ZrZn₅ (P2/m) | r2SCAN | mean density of states in a window of roughly ±0.4 eV centred on EF 0.363 states/eV per atom | frequency of the highest optical mode at Γ in the computed cell 231.3 cm^-1
Nb₂Se₃Te (P6̄m2) | rVV10 | mean density of states in a window of roughly ±0.4 eV centred on EF 0.825 states/eV per atom
WSe₃ (Pm3̄m), +1.6% isotropic strain within the (001) plane | PET-OMAD-S (machine-learned potential) | cell volume per atom 30 Å³ per atom
K₂Sr₂AsP (P4̄m2) | PET-OMat-S (machine-learned potential) | cell volume per atom 36 Å³ per atom
KPtO₆I (P312), -0.75% isotropic strain within the (112̄0) plane | r2SCAN+D3(BJ) | average ε∞ 3.804 | polarization-averaged long-wavelength refractive index 1.950
Zr₂Si₃C₅ (I4̄m2) | rev-vdW-DF2 | mean density of states in a window of roughly ±0.2 eV centred on EF 0.107 states/eV per atom
Ta₄CuAg₃Al₄ (P2/m) | EAM (force field) (remark: doubtful: it relaxed to a cell whose proportions differ from the given one's by over 8%) | cell volume per atom 17 Å³ per atom
rocksalt HfC, ε_biax = +3% in the (111) plane, all other strains zero | SG4 (remark: without LO-TO splitting) | highest Γ-point phonon frequency 407 cm^-1
CGe₁₃ (I4̄m2) | PET-OMat-S (machine-learned potential) | bulk modulus 62 GPa
MgCuAl (P6̄2m) | HSE06 (remark: without LO-TO splitting) | highest Γ-point phonon frequency 348 cm^-1
GeSi2 (P-3m1), -1.5% biaxial strain in the (0001) plane | evGW0@r2SCAN | calculated band-gap energy 1.0 eV
Ba₂SrWO₆ (Fm3̄m) | r2SCAN | softest optical mode frequency at q = 0 (negative if unstable) -137.1 cm^-1 | average ε∞ 4.095 | polarization-averaged long-wavelength refractive index 2.023 | signed birefringence (nε − nω) 0.000